First-principles data

r2SCAN run on Ca2NiAl3 intermetallic (R-3m, No. 166) finished: reflectance at 450 nm = 58 %, reflectance at 550 nm = 61 %, reflectance at 633 nm = 58 %, reflectance at 650 nm = 59 %
r2SCAN run on CuAmOS (P4/nmm, No. 129) finished: reflectance at 450 nm = 27 %, reflectance at 550 nm = 23 %, reflectance at 633 nm = 21 %, reflectance at 650 nm = 20 %
r2SCAN run on ordered Hf0.5Zr0.5Nb2 (F-43m, No. 216) finished: reflectance at 450 nm = 67 %, reflectance at 550 nm = 63 %, reflectance at 633 nm = 60 %, reflectance at 650 nm = 59 %
r2SCAN run on TiW3 intermetallic (Immm, No. 71) finished: reflectance at 450 nm = 54 %, reflectance at 550 nm = 56 %, reflectance at 633 nm = 59 %, reflectance at 650 nm = 60 %
r2SCAN run on Ca2Cu2In intermetallic (C2/c, No. 15) finished: reflectance at 450 nm = 61 %, reflectance at 550 nm = 66 %, reflectance at 633 nm = 68 %, reflectance at 650 nm = 69 %
r2SCAN run on Y2ScRhGa3Ge2 (Amm2, No. 38) finished: reflectance at 450 nm = 54 %, reflectance at 550 nm = 49 %, reflectance at 633 nm = 51 %, reflectance at 650 nm = 52 %
r2SCAN run on calcium platinum germanide Ca2PtGe3 (Cm, No. 8) finished: reflectance at 450 nm = 53 %, reflectance at 550 nm = 53 %, reflectance at 633 nm = 50 %, reflectance at 650 nm = 49 %
r2SCAN run on MgZn5Ga2 (Immm) finished: reflectance at 450 nm = 71 %, reflectance at 550 nm = 72 %, reflectance at 633 nm = 72 %, reflectance at 650 nm = 72 %
r2SCAN run on Sr5Cu3 (I4/mcm) finished: reflectance at 450 nm = 53 %, reflectance at 550 nm = 62 %, reflectance at 633 nm = 67 %, reflectance at 650 nm = 68 %
r2SCAN run on LaMgIr intermetallic (Pnma, No. 62) finished: reflectance at 450 nm = 52 %, reflectance at 550 nm = 53 %, reflectance at 633 nm = 51 %, reflectance at 650 nm = 51 %
r2SCAN run on Hf4Ir3Cu (Pmm2) finished: reflectance at 450 nm = 49 %, reflectance at 550 nm = 52 %, reflectance at 633 nm = 51 %, reflectance at 650 nm = 51 %
r2SCAN run on V6W5Al intermetallic (Immm, No. 71) finished: reflectance at 450 nm = 53 %, reflectance at 550 nm = 56 %, reflectance at 633 nm = 60 %, reflectance at 650 nm = 61 %
r2SCAN run on cesium tin oxide CsSn4O8 (I4/m, No. 87) finished: reflectance at 450 nm = 7 %, reflectance at 550 nm = 4 %, reflectance at 633 nm = 2 %, reflectance at 650 nm = 2 %
r2SCAN run on VMo15 (Cmmm) finished: reflectance at 450 nm = 59 %, reflectance at 550 nm = 58 %, reflectance at 633 nm = 61 %, reflectance at 650 nm = 61 %
r2SCAN run on TaVMo6 intermetallic (Cmmm, No. 65) finished: reflectance at 450 nm = 59 %, reflectance at 550 nm = 59 %, reflectance at 633 nm = 61 %, reflectance at 650 nm = 62 %
r2SCAN run on YZn4 (Cmcm) finished: reflectance at 450 nm = 44 %, reflectance at 550 nm = 43 %, reflectance at 633 nm = 68 %, reflectance at 650 nm = 71 %
r²SCAN+rVV10 run on strontium calcium fluoride SrCa2F (Fd-3m, No. 227) finished: reflectance at 450 nm = 44 %, reflectance at 550 nm = 58 %, reflectance at 633 nm = 57 %, reflectance at 650 nm = 57 %
r2SCAN run on YNi4Pt intermetallic (Cmmm, No. 65) finished: reflectance at 450 nm = 58 %, reflectance at 550 nm = 60 %, reflectance at 633 nm = 62 %, reflectance at 650 nm = 63 %
r2SCAN run on Ba2CuZn3Sn4 intermetallic (P-4m2, No. 115) finished: reflectance at 450 nm = 55 %, reflectance at 550 nm = 51 %, reflectance at 633 nm = 50 %, reflectance at 650 nm = 49 %
r2SCAN run on MgCu2-type ZrW2 finished: reflectance at 450 nm = 60 %, reflectance at 550 nm = 60 %, reflectance at 633 nm = 58 %, reflectance at 650 nm = 58 %
r2SCAN run on CdSnGeAsP (P1, No. 1) finished: reflectance at 450 nm = 45 %, reflectance at 550 nm = 45 %, reflectance at 633 nm = 46 %, reflectance at 650 nm = 46 %
r2SCAN run on MgCuAu14 intermetallic (P4/mmm, No. 123) finished: reflectance at 450 nm = 42 %, reflectance at 550 nm = 60 %, reflectance at 633 nm = 84 %, reflectance at 650 nm = 87 %
r2SCAN run on Ni12As5 (I4/m) finished: reflectance at 450 nm = 42 %, reflectance at 550 nm = 50 %, reflectance at 633 nm = 56 %, reflectance at 650 nm = 57 %
r²SCAN+rVV10 run on Hf2SbSe2 (R-3m, No. 166) finished: reflectance at 450 nm = 38 %, reflectance at 550 nm = 34 %, reflectance at 633 nm = 32 %, reflectance at 650 nm = 32 %